Computed values

gaseous NClBr, name: bromochloronitrogen | ωB97X-D3(BJ) | harmonic vibrational frequency of mode 1 of 3 (ascending order): 270 cm-1 | harmonic vibrational frequency of mode 2 of 3 (ascending order): 633 cm-1 | harmonic vibrational frequency of mode 3 of 3 (ascending order): 762 cm-1
gaseous ZrF2(OH)2⁺, doublet, cation of: difluorodihydroxozirconium | ωB97X-D3(BJ) | q_Hirshfeld(Zr): 1.18 e | Hirshfeld net atomic charge on each fluorine: -0.22 e | least positive Hirshfeld partial charge on a hydroxide ligand: -0.08 e | highest charge on one hydroxyl ligand from Hirshfeld population analysis: 0.33 e | net Hirshfeld spin population at the Zr site: 0.01 | unpaired spin population on each fluorine from Hirshfeld analysis: 0.00